Simulation summary

HSE06 predicts that Ca2Al2Hf2O9 (Pbcn) has a computed E$_{gap}$ of 6.84 eV. r2SCAN predicts that KCuGeS3 (P2221) has a bulk modulus K of 48 GPa. r2SCAN predicts that Mg$_{4}$RuO$_{5}$ (C2/m, #12) has an E$_{form}$ of -2.40 eV/atom. r²SCAN+rVV10 predicts that the (001) surface of Cs2Zn3Se4 (Ibam) (another cut) (remark: may be polar) has a surface energy per unit area of 1.02 J/m2. HSE06 gives NaTlSnO4 (Pnma) a computed smallest direct gap of 1.80 eV. PBEsol gives TiV$_{2}$AlB$_{4}$ (P6$_{3}$/mmc, #194) a mean atomic volume of 9.8 Å3/atom. r2SCAN gives Rb$_{4}$La$_{4}$Ta$_{7}$ReO$_{28}$(111) (Cm, #8) a surface energy per unit area of 0.85 J/m2. r2SCAN predicts that Ca$_{3}$Al$_{2}$Te$_{2}$O$_{12}$ (I4$_{1}$/acd, #142) has a G of 65 GPa and a Young's modulus of elasticity of 159 GPa. r2SCAN predicts that Si5O9Te (P21) has a bulk modulus K of 20 GPa. r²SCAN+rVV10 gives Os$_{3}$AsP$_{5}$(100) (Pmn2$_{1}$, #31) a surface energy per unit area of 2.26 J/m2. r2SCAN predicts that Hf$_{2}$Tl$_{2}$N (P$\bar{3}$m1, #164) has a mean atomic volume of 19.1 Å3/atom. r²SCANh predicts that HgIn$_{14}$Ge$_{6}$S$_{28}$ (P$\bar{1}$, #2) has an E$_{form}$ of -0.57 eV/atom. r2SCAN gives ScTa$_{2}$C$_{3}$ (R3m, #160) a mean atomic volume of 11.7 Å3/atom. r2SCAN gives SrBiO3 (P42/n) a net magnetization of 0.00 μB/atom. HSE06 gives KAcTe$_{2}$ (R$\bar{3}$m, #166) a computed smallest direct gap of 2.98 eV and a computed band-gap energy (incl. SOC) of 2.20 eV. r2SCAN gives HoCoGe$_{2}$ (Cmcm, #63) a G of 41 GPa and a Young's modulus of elasticity of 110 GPa.